Simulation summary

We ran BEEF-vdW on Sc4SnGeN (Cmcm) (remark: doubtful: it includes the strain energy of another functional's geometry) and found that its energy of mixing ΔE_mix (reference states: Sc4Sn2N and Sc4Ge2N, both in space group I4/mmm) is 16.77 meV/atom.